Simulation summary

crystal; space group; case; theory; remark; result
the aqueous cleavage of the Si-N bond of Si(NH2)2(OH)-NH2 (a cluster model of silicon nitride) by H2F3⁻; -; 3 further explicit waters, etchant at 1 mol/L, associative path; PBE0-D3(BJ)/SMD//B3LYP-D4; "this method missed its lab check; ωB97M-V's Si-N barriers are far below those from measured etch rates"; "Gibbs free energy of activation ΔG‡ at 25 °C for the greatest climb from the reactants or any previously reached minimum (whether or not on the path) 27.6 kJ mol⁻¹; log10 k (Eyring, per bond, k in s⁻¹, 25 °C, 1 M etchant) 8.0"
glassy Ga2O3; -; "Ga atom (bonded to 4 O; 2.96 Å from the defect) at an O vacancy (charge 0; the missing O was bonded to 3 Ga; nearest metals Ga at 1.4 Å, Ga at 1.7 Å, Ga at 2.3 Å, Ga at 3.0 Å and Ga at 3.6 Å)"; r2SCAN meta-GGA; "not checked against measurements; a learned potential made the glass; with the core hole its sign may differ"; "initial-state ΔBE(Ga 1s) vs. the Ga mean in the defect-free film 0.25 eV; initial-state ΔBE(Ga 1s) vs. the same atom without the defect 0.01 eV"
pristine (10-10) surface of wurtzite ZnO; -; ordered monolayer of the alcohol C18H38O (R-OH → RO* + H*, R = octadecyl, H* on a surface anion), coverage 2.98 molecules nm⁻², 1 per surface cell; rev-vdW-DF2; "this kind of calculation missed its lab check; such changes were mostly too negative"; work function change upon coating (vacuum level shift, no band bending) -0.77 eV
Al(CH3CH(CH2)CH3)2(CH2CHCH2)(a) → Al(CH3CH(CH2)CH3)(CH2CHCH2)(a) + CH3CH(CH2)CH3(a) on NiAl(100), Al-terminated; -; -; harmonic transition-state theory on r2SCAN+rVV10//rev-vdW-DF2; the same calculation in rev-vdW-DF2 missed its lab check on barriers; "log10 of the forward rate constant in s⁻¹ at 200 °C 6.2; log10 of the forward rate constant in s⁻¹ at 300 °C 7.3; log10 of the forward rate constant in s⁻¹ at 400 °C 8.0; lg(k_rev/s⁻¹) at 300 °C, site-normalised, unit coverages 2.2; log10 of the reaction probability per incident gas molecule at 300 °C 0.0"
zinc-blende gallium phosphide; No. 216; zinc–nitrogen complex (Zn_Ga–N_P), charge -1, atom: Ga with 1 N at 2.01 Å and 3 P at 2.40 to 2.41 Å, 2.0 Å from the defect; HSE06 ΔSCF on r2SCAN geometries; "such values missed their lab check, which had only other elements; one k-point can split like atoms by about 0.3 eV"; Ga 2p BE shift vs. pristine crystal -0.10 eV
interstitial Y in amorphous SiOCN containing 11% H; -; +2 charge state, Fermi level at the middle of the gap, averaged over supercells using the most stable site in each; HSE06 on r2SCAN geometries; "not checked against measurements; the glass is a bond-switching model"; solution energy referenced to the isolated Y atom -3.96 eV
hexagonal gallium nitride; -; gallium-site ruthenium (Ru_Ga), charge 0, spin 1/2, about Cs symmetry, nucleus: Ga with 4 N at 1.94 to 1.95 Å, 3.24 Å from the atom with the most spin, mean of 2 alike; r2SCAN on HSE06 geometries; -; "⁶⁹Ga quadrupolar coupling constant C_Q -2.77 MHz; net unpaired spin inside the atomic Voronoi polyhedron 0.011 electrons"
amorphous In-Ga-Zn-O (In:Ga:Zn = 2:1:3); -; "In atom (bonded to 5 O; to 6 O without the defect; 2.54 Å from the defect) at an O vacancy (charge +2; the missing O was bonded to 1 In and 3 Zn; nearest metals Zn at 1.9 Å, Zn at 2.1 Å, In at 2.5 Å, Zn at 2.6 Å and Zn at 3.1 Å)"; r2SCAN meta-GGA; "not checked against measurements; a learned potential made the glass; without the cell's charged background, about 0.2 eV higher per unit of positive charge; with the core hole its sign may differ"; "initial-state ΔBE(In 1s) vs. the In mean in the defect-free film -0.29 eV; initial-state ΔBE(In 1s) vs. the same atom without the defect 0.39 eV"
zinc-blende gallium arsenide; -; vacancy–zinc complex (Vac_As–Zn_Ga), charge state +2; r2SCAN meta-GGA; "such values missed their lab check; one k-point can split like atoms by about 0.3 eV"; "initial-state As 3d core-level shift (CLS) in binding energy vs. pristine bulk, mean over 3 atoms 3.0 Å from the defect centre 0.17 eV; initial-state As 3d core-level shift (CLS) in binding energy vs. pristine bulk, mean over 2 atoms 4.3 Å from the defect centre 0.58 eV; initial-state As 3d core-level shift (CLS) in binding energy vs. pristine bulk, mean over 3 atoms 5.3 Å from the defect centre 0.63 eV"
bare h-La2O3(0001); -; "surface O atom (bonded to 3 La, and to Si of the adsorbate; 0.5 Å above the adsorbate-free surface's top heavy atom) beside reacted Si2H6 (split into SiH3 (on O) and SiH3 (on La)), surface coverage 0.83 nm⁻²"; r2SCAN+rVV10; other products may be lower; "distance from O to its nearest bonded La neighbour 2.58 Å; longest O–La bond length 2.61 Å; d(O–Si_ads) 1.64 Å"
amorphous Ga-Zn mixed oxide with a molar Ga-to-Zn ratio of 5:1; -; "Zn atom (bonded to 4 O; 3.58 Å from the defect) at an O vacancy with one H 2.8 Å away (charge -1; as H on metal; the missing O was bonded to 3 Ga; the metals nearest to the vacant site are Ga at 1.5 Å, Ga at 1.6 Å, Ga at 2.3 Å, Ga at 2.9 Å and Ga at 3.1 Å)"; r2SCAN meta-GGA; "such values missed their lab check; a learned potential made the glass; metals trap two of the electrons"; "electric quadrupole interaction constant C_Q(⁶⁷Zn) 30.8 MHz; η_Q 0.80"
α-quartz SiO2; P3221; Al on Si's site next to Al on Si's site, in its lowest form at each charge; HSE06 hybrid DFT; "the supercell may bias an open shell's anisotropy; not checked against measurements"; "shift of the defect formation energy on -1.5% hydrostatic volume change, q = -1, Fermi level pinned at the valence band maximum 62 meV; shift of the defect formation energy on +1.5% hydrostatic volume change, q = -1, Fermi level pinned at the valence band maximum -65 meV; strain-induced shift in formation energy under -2% in-plane biaxial strain on (001), q = -1, E_F = E_VBM 172 meV; strain-induced shift in formation energy under +2% in-plane biaxial strain on (001), q = -1, E_F = E_VBM -205 meV; formation enthalpy change of the defect in charge state -1 with uniaxial loading along [100] to -1% strain, preferred orientation, Fermi energy at the valence-band edge 33 meV; formation enthalpy change of the defect in charge state -1 with uniaxial loading along [100] to +1% strain, preferred orientation, Fermi energy at the valence-band edge -71 meV"
WC (tungsten carbide); No. 187; iridium interstitial migration; r2SCAN meta-GGA; not checked against measurements; "in-plane migration barrier, (001) plane 0.91 eV; upper bound on the 3D migration barrier 3.61 eV; transition-state solution energy of Ir, highest saddle, vs. elemental bulk Ir 12.55 eV"
pristine (111) facet of Ni; -; ordered monolayer of the thiol C11H24OS (R-SH → RS* + ½ H2, R = 11-hydroxyundecyl), coverage 4.81 molecules nm⁻², 1 per surface cell; r2SCAN+rVV10 on rev-vdW-DF2 geometries; not checked against measurements; "reaction energy per molecule relative to the uncoated surface and gas-phase molecules (negative = favorable) -2.75 eV; work function of the unfunctionalized surface 5.00 eV"
H(ads) on Ru(0001) predosed with Si to 12.6 atoms per nm²; -; surface cell area 1.59 nm²; rev-vdW-DF2; "this method missed its lab check on clean surfaces; an adsorbed state may be short-lived; the layer has a lower arrangement that the search missed; the search may have missed a lower arrangement of the layer"; ΔE_f (vs. H2(g)) -0.58 eV
amorphous Ga-Zn oxide (Ga:Zn = 1:5); -; "Zn atom (bonded to 4 O; 2.88 Å from the defect) at an O vacancy holding one H (charge -1; as H on metal; the missing O was bonded to 1 Ga and 2 Zn; nearest metals Ga at 1.5 Å, Zn at 1.5 Å, Zn at 1.9 Å, Zn at 3.1 Å and Zn at 3.2 Å)"; HSE06 on r2SCAN geometries; "such values missed their lab check; a learned potential made the glass; it may ionize in a larger cell; metals trap two of the electrons, and in HSE06 such forms are almost never as stable as charge +1"; electric quadrupole interaction constant C_Q(⁶⁷Zn) -21.5 MHz